Compound, Case, Theory, Remark, Result
oxygen interstitial near the heterointerface of an amorphous HfO2 film on amorphous InGa3Zn2O8, "on the amorphous InGa3Zn2O8 side of interface 1 at 1.1 Å, 1 Hf + 1 O neighbours in the +2 state and 1 Ga + 1 Hf + 1 In in the -2 state", TASK, one site in one model; a metastable level in HSE06; the glass itself may hold the carrier; includes a wider rearrangement of the stack; not converged with the cell's size; the same calculation in HSE06 missed its lab check, (0/-1) charge transition level above the VBM of amorphous InGa3Zn2O8 0.78 eV; (-1/-2) charge transition level above the VBM of amorphous InGa3Zn2O8 0.51 eV
interstitial B near the interface of amorphous Al2O3 on amorphous InGa3Zn2O8, "1.4 Å into the amorphous InGa3Zn2O8 from interface 2, bonded to 4 O at charge +3, bonded to 1 Ga + 2 O at charge +1", HSE06 hybrid DFT, one site in one model; a metastable level; includes a wider rearrangement of the stack; the defect moves or rebonds away from this site; this method missed its lab check, (+2/+1) charge transition level above the VBM of amorphous InGa3Zn2O8 1.40 eV; E_CBM(a-InGa3Zn2O8) − ε(+2/+1) 1.46 eV; (+2/+1) charge transition level above the VBM of amorphous Al2O3 1.02 eV; E_CBM(a-Al2O3) − ε(+2/+1) 4.42 eV